Computed values

## Cd5S2Se2Te (space group R3m)
revTPSS results
density of states within about 0.2 eV of the Fermi level: 0.126 states/eV per atom

## Au3NbTe4 (space group P-43m)
DFT-r2SCAN results
remark: doubtful
mean electron mass: 1.14 m_e